SnC (tin carbide) (Pnnm, #58), (001) surface, film thickness 7.1 Å by DFT (PBEsol) → work function 4.53 eV
TiMo2 (Fmmm), (010) surface, 11.4 Å film by r2SCAN meta-GGA → work function 4.55 eV
RuSSb (P2$_1$/c, #14), (001) surface, film thickness 8.6 Å by DFT (PBEsol) → work function 4.66 eV
NiSi (nickel monosilicide) (Pmmn, #59), (001) surface, film thickness 9.4 Å by r2SCAN meta-GGA → work function 4.64 eV [measured: NiSi (Pnma): work function 4.7 eV]
AgNiIn (I4mm), (100) surface, 7.9 Å film by DFT-LDA → work function 4.25 eV
CSeTa$_2$ (Imm2, #44), (010) surface, film thickness 4.8 Å by DFT (PBEsol) → work function 4.57 eV
CoGeNiSi (Pmc2$_1$, #26), (010) surface, film thickness 11.6 Å by DFT (PBE) → work function 4.24 eV
L12 MnPt$_3$ (Pm$\bar{3}$m, #221), (111) surface, film thickness 8.9 Å by DFT (PBEsol) → work function 5.34 eV